Calculations on a single Pt adatom on Cu(111) with RPBE (remark: the same calculation in r2SCAN+rVV10 missed its lab check on barriers) yield a lowest-barrier direction's hop activation energy of 0.041 eV.
Calculations on an individual Cu adatom on Ta(110) at +3% (tensile) in-plane biaxial strain with r2SCAN+rVV10 (remark: not checked against measurements; the program warned about an electronic state) yield a lowest-barrier direction's hop activation energy of 0.340 eV.
Calculations on a Ru monomer on Ir(100) with r2SCAN+rVV10 (remark: this method missed its lab check on barriers) yield a lowest-barrier direction's hop activation energy of 1.161 eV and an Ea for exchange with a surface atom of 0.951 eV.
With GGA-PBEsol, we obtain for Cu on W(110)-supported pseudomorphic bilayer Mo (one adatom) (remark: not checked against measurements; the added element's arrangement is assumed) a lowest-barrier direction's hop activation energy of 0.259 eV.